| Compound | Symmetry | Case | Theory | Site-averaged isomer shift δIS (rel. to InSb) [mm/s] |
|---|---|---|---|---|
| Y4Sb2TeSe | P2/m | 121Sb Mössbauer spectrum | r2SCAN+rVV10 | 1.70 |